DFT results

Sn<sub>2</sub>Te<sub>3</sub> (R-3, No. 148), temperature: 300
functional: Boltzmann equation in r2SCAN+rVV10
average frequency-normalised phonon broadening at room temperature from r2SCAN including dispersion interactions: 11.6 %

NaMnCl<sub>4</sub> (P2/c, No. 13), temperature: 300
functional: Boltzmann equation in r2SCAN+rVV10
average frequency-normalised phonon broadening at room temperature from r2SCAN including dispersion interactions: 7.6 %
fractional contribution of intermode tunnelling to κ<sub>ph</sub> at room temperature from the phonon Boltzmann equation in r2SCAN: 32.80 %

Na<sub>2</sub>MgSnTe<sub>4</sub> (C2, No. 5)
functional: Boltzmann equation in r2SCAN+rVV10
average frequency-normalised phonon broadening at room temperature from r2SCAN including dispersion interactions: 10.8 %

Hg<sub>5</sub>Te<sub>4</sub>Se (I-4, No. 82), temperature: 300
functional: Boltzmann equation in r2SCAN+rVV10
average frequency-normalised phonon broadening at room temperature from r2SCAN including dispersion interactions: 11.9 %